First-principles data

## GeTaS₄ in Amm2, No. 38
r2SCAN+rVV10 results
largest atomic moment: 0.33 μB
magnetisation: 0.00 T
size of the spin polarisation at Fermi level: 0.00 %
lead of parallel spins over the best other order: -28 meV per magnetic atom

## Lu2RuO6 in Pc
r2SCAN meta-GGA results
largest atomic moment: 0.80 μB
magnetisation: 0.00 T
lead of parallel spins over the best other order: -8 meV per magnetic atom

## Fe₇SiO₁₂ in Fdd2, No. 43
r2SCAN+U results
remark: the magnetic order is undecided
largest atomic moment: 3.95 μB
magnetisation: 0.22 T
lead of parallel spins over the best other order: -136 meV per magnetic atom

## CoSn in P6/mmm
r2SCAN meta-GGA results
largest atomic moment: 1.11 μB
magnetisation: 0.00 T
size of the spin polarisation at Fermi level: 0.00 %
lead of parallel spins over the best other order: -26.6 meV per magnetic atom

## SrW3 in P-3m1
r2SCAN meta-GGA results
remark: the magnetic order is undecided
largest atomic moment: 0.07 μB
size of the spin polarisation at Fermi level: 18 %

## FeAlSb in P3m1, No. 156
r2SCAN+rVV10 results
remark: the magnetic order is undecided
largest atomic moment: 2.72 μB
magnetisation: 0.46 T
size of the spin polarisation at Fermi level: 17 %
lead of parallel spins over the best other order: 0.0 meV per magnetic atom

## Ti₃Ag₂Ge₃ in Cmcm, No. 63
r2SCAN meta-GGA results
remark: the magnetic order is undecided
largest atomic moment: 0.17 μB
magnetisation: 0.00 T
size of the spin polarisation at Fermi level: 4 %
lead of parallel spins over the best other order: 0.0 meV per magnetic atom

## CrNi₂Ga₂ in P2/m, No. 10
r2SCAN meta-GGA results
largest atomic moment: 2.66 μB
magnetisation: 0.01 T
size of the spin polarisation at Fermi level: 0.00 %

## BaTa3Zn5 in P-3m1
r2SCAN meta-GGA results
largest atomic moment: 0.05 μB
magnetisation: 0.00 T
size of the spin polarisation at Fermi level: 0.00 %

## Cr₅Co₇Ga₄ in P4̄3m, No. 215
r2SCAN meta-GGA results
largest atomic moment: 2.59 μB
magnetisation: 0.58 T
size of the spin polarisation at Fermi level: 79 %

## MoTcBr7 in C2/m
r2SCAN+rVV10 results
largest atomic moment: 1.89 μB
magnetisation: 0.00 T

## Mn2SiO6 in Pbcn
r2SCAN+U results
largest atomic moment: 2.51 μB
magnetisation: 0.00 T
lead of parallel spins over the best other order: -4 meV per magnetic atom

## Sr₂YCoO₅ in P2₁/c, No. 14
r2SCAN+U results
largest atomic moment: 2.78 μB
magnetisation: 0.00 T
lead of parallel spins over the best other order: -3 meV per magnetic atom

## Ca2NiMoO6 in R3
r2SCAN+U results
remark: the magnetic order is undecided
largest atomic moment: 1.69 μB
magnetisation: 0.19 T
lead of parallel spins over the best other order: 0.0 meV per magnetic atom

## Sr12Co5FeGa6As6O18 in C222
r2SCAN meta-GGA results
largest atomic moment: 2.62 μB
magnetisation: 0.00 T
size of the spin polarisation at Fermi level: 0.00 %

## Mg₄Co₈Si₁₆O₃₉(OCN)F₉ in P1, No. 1
r2SCAN+U+rVV10 results
remark: the magnetic order is undecided
largest atomic moment: 2.64 μB
magnetisation: 0.25 T
lead of parallel spins over the best other order: 0.0 meV per magnetic atom